Computed values

PBEsol gives tetragonal SnSi2CGe2 [#119] (+0.8% biaxial strain in the (001) plane) a mean in-plane stress (negative in compression) of 0.602 GPa.
rev-vdW-DF2 gives trigonal Mo4SSeTe6 [#156] (+3% biaxial strain in the (10-10) plane) a mean in-plane stress (negative in compression) of 2.368 GPa.
PBE gives monoclinic ordered Si0.5Ge2.5N4 [#6] (+3% biaxial strain in the (001) plane, other dimensions held) a mean in-plane stress (negative in compression) of 11.81 GPa.
PBEsol gives tetragonal Ni2PrB2C [#139] (+2.4% biaxial strain in the (110) plane, other dimensions held) a mean in-plane stress (negative in compression) of 9.151 GPa.
PBE predicts that orthorhombic ordered Hf0.75Zr0.25O2 [#38] (+1.5% biaxial strain in the (001) plane) has a mean in-plane stress (negative in compression) of 7.987 GPa.
PBE predicts that orthorhombic MoW2O9 [#65] (+2% biaxial strain in the (001) plane, other dimensions held) has a mean in-plane stress (negative in compression) of 8.127 GPa.
rev-vdW-DF2 gives orthorhombic PdSeS [#29] (+1.5% biaxial strain in the (010) plane) a mean in-plane stress (negative in compression) of 1.793 GPa.
PBE+D3(BJ) gives orthorhombic BiCuSe2 [#59] (+2.4% biaxial strain in the (010) plane) (remark: doubtful) a mean in-plane stress (negative in compression) of 2.115 GPa.
PBE predicts that orthorhombic Ge2N2O [#36] (+2.4% biaxial strain in the (100) plane) has a mean in-plane stress (negative in compression) of 4.608 GPa.
r²SCAN predicts that Ag3CuAl8 [C222] (+1.6% biaxial strain in the (001) plane, other dimensions held) has a mean in-plane stress (negative in compression) of 3.185 GPa.
PBEsol gives trigonal Ga5BAs6 [#156] (-1.5% biaxial strain in the (10-10) plane) a mean in-plane stress (negative in compression) of -2.413 GPa.
r²SCAN predicts that trigonal Cu2Ru4Ta3Ti3 [#164] (-2.4% biaxial strain in the (0001) plane) has a mean in-plane stress (negative in compression) of -9.134 GPa.
PBEsol gives trigonal Sn2GeTe3 [#164] (-1% biaxial strain in the (11-20) plane) a mean in-plane stress (negative in compression) of -0.969 GPa.
PBE predicts that rhombohedral ZnAu4 [#166] (-1.2% biaxial strain in the (0001) plane) has a mean in-plane stress (negative in compression) of -2.368 GPa.
PBE predicts that Hf8O13 [R-3] (+1.6% biaxial strain in the (10-10) plane, other dimensions held) has a mean in-plane stress (negative in compression) of 5.185 GPa.
PBEsol gives monoclinic ordered Si0.5Sn0.5 [#8] (+1% biaxial strain in the (001) plane) a mean in-plane stress (negative in compression) of 0.606 GPa.
r²SCAN predicts that tetragonal CdRbSb [#129] (+2.4% biaxial strain in the (001) plane) has a mean in-plane stress (negative in compression) of 1.011 GPa.
r²SCAN gives monoclinic Ba2Sb2O5 [#14] (+2% biaxial strain in the (001) plane, other dimensions held) a mean in-plane stress (negative in compression) of 3.124 GPa.
PBEsol predicts that orthorhombic barium metasilicate (BaSiO3) [#38] (-2% biaxial strain in the (001) plane) has a mean in-plane stress (negative in compression) of -5.421 GPa.
PBEsol predicts that monoclinic ordered Si0.5Ge0.5 [#8] (-3% biaxial strain in the (010) plane, other dimensions held) has a mean in-plane stress (negative in compression) of -6.934 GPa.
PBE+D3 predicts that orthorhombic In3SbBi2 [#25] (-2% biaxial strain in the (001) plane) has a mean in-plane stress (negative in compression) of -1.114 GPa.
GFN1-xTB (tight binding) predicts that tetragonal Si2CGe [#122] (-1.5% biaxial strain in the (100) plane) has a mean in-plane stress (negative in compression) of -3.155 GPa.
LDA gives rhombohedral STO (SrTiO3) [#160] (+1.5% biaxial strain in the (11-20) plane) a mean in-plane stress (negative in compression) of 4.856 GPa.
PBEsol predicts that tetragonal Zn3Ba2As2O2 [#139] (+3% biaxial strain in the (100) plane) has a mean in-plane stress (negative in compression) of 3.222 GPa.